r²SCAN predicts that Si on an Al site at the Al-terminated θ-CuAl₂(001)/Ta-terminated WC-type TaN(0001) coincidence interface (substituting on the most open Al site, one solute atom per 1.08 nm², matched at 3:15 surface cells, rotated by 15°, TaN strained by 0.1% and -3.7%) (remark: not checked against measurements; an idealized interface, with no sites tried inside the TaN) has a solute segregation energy, referenced to a substitutional site in bulk CuAl₂ (negative values favour segregation) of -0.11 eV. r²SCAN predicts that P substituting for Al at the coincidence interface of Al-terminated θ-CuAl2(001) with Ti(0001) (substituting on the most open Al site, one solute atom per 1.08 nm², matched at 3:15 surface cells, rotated by 15°, Ti strained by 0.1% and -3.6%) (remark: not checked against measurements; an idealized interface, with no sites tried inside the Ti; the partner has distorted; may depend strongly on the coverage; the host has moments that may be an artifact; the interface was relaxed in a higher electronic state; the solute relaxes over 1 Å off that site) has a solute segregation energy, referenced to a substitutional site in bulk CuAl₂ (negative values favour segregation) of -1.44 eV.